DFT results

Crystal  Case  Theory  Remark  Result
non-crystalline In-Ga oxide of metal composition In:Ga = 1:1  Ga atom (bonded to 5 O at 1.88 to 2.13 Å), defect-free, quenched sample 1  r²SCAN with semicore states  such values missed their lab check; a learned potential made the glass  gallium-71 quadrupolar coupling C_Q 13.9 MHz
reduced-density amorphous InGaZnO$_{4}$ (ρ = 4.75 g cm⁻³)  Ga atom (bonded to 5 O at 1.83 to 2.12 Å), defect-free, quenched sample 6  r²SCAN with semicore states  such values missed their lab check; a learned potential made the glass  gallium-71 quadrupolar coupling C_Q -19.5 MHz
non-crystalline Ga-Zn oxide of metal composition Ga:Zn = 1:2  Ga atom (bonded to 4 O; 3.42 Å from the defect) at an O vacancy holding two H (charge 0; as two H on metals; the missing O was bonded to 2 Ga and 1 Zn; nearest metals Ga at 1.8 Å, Zn at 2.0 Å, Zn at 2.5 Å, Zn at 2.6 Å and Zn at 3.5 Å)  r2SCAN meta-GGA  such values missed their lab check; a learned potential made the glass; includes a lasting rearrangement of the glass  gallium-71 quadrupolar coupling C_Q 11.9 MHz; EFG asymmetry parameter η 0.59
non-crystalline In-Ga oxide of metal composition In:Ga = 1:2  Ga atom (bonded to 5 O; to 4 O without the defect; 3.21 Å from the defect) at an O vacancy (charge 0; the missing O was bonded to 1 In and 2 Ga; nearest metals Ga at 1.6 Å, Ga at 1.8 Å, In at 2.2 Å, Ga at 3.2 Å and Ga at 3.5 Å)  r2SCAN meta-GGA  such values missed their lab check; a learned potential made the glass  gallium-71 quadrupolar coupling C_Q 16.5 MHz; EFG asymmetry parameter η 0.48